Calculated properties

[PBEsol+D3(BJ)+SOC] InAuI2 (space group C2/m): calculated minimum direct energy gap = 1.052 eV
[rVV10] HfPt2Se5Te (space group P3m1), biaxially strained by -1.6% in the (0001) plane: minimum optical phonon frequency ω_min at the Γ point (imaginary modes negative) = 20.35 1/cm
[DFT-PBEsol] Al5PAs2Sb2 (space group Imm2): ΔHf = -0.31 eV/atom
[PBEsol+DMFT] Hf2Mo (space group P4/mmm): highest long-lived on-site d-electron moment in the paramagnetic (PM) phase = 0.234 μ_B, instantaneous d-shell moment (maximum over sites) = 1.763 μ_B, mass enhancement m*/m = 1.082
[DFT-r2SCAN] NiPdCu8In2 (space group Immm): ΔHf = -0.03 eV/atom
[AM05] SrZn3Ag2 (space group P6/mmm): volume = 19.1 A^3/atom
[DFT-r2SCAN] GaAlB2N4 (space group R3m), +2% biaxial strain in the (0001) plane: volume = 8.7 A^3/atom
[PET-OMAD-S (machine-learned potential)] SnSi5 (space group Imm2), -1.5% uniaxial strain along [001]: E_strain = 1.194 meV/atom, uniaxial normal stress (compression negative) = -1.122 GPa